Task: estimate the PBEsol result for Ge migration along the hcp Ru (11-22)[1-100] symmetric tilt GB (remark: the same calculation in r2SCAN missed its lab check).
Answer: segregation energy, E_seg, with respect to the most stable bulk site in Ru (negative for attraction) -0.38 eV